DFT results

bare (100)-oriented TiN surface, one impact of a neutral 25 eV O atom, incident along the normal, aimed at a point 0.1 Å from the highest Ti atom, on a line that passes 0.10 Å from Ti 0.2 Å below the top and 0.10 Å from N 2.2 Å below the top, slab at 0 K by r2SCAN molecular dynamics (remark: not checked against measurements; the pseudopotentials make the closest collision's repulsion too high; one trajectory, not a mean) → kinetic energy of the reflected O 10.31 eV, share of its energy that the reflected O keeps 41.2 %, exit angle of the reflected O (from the normal) 15 degrees, scattering angle of the reflected O (from its incident direction) 165 degrees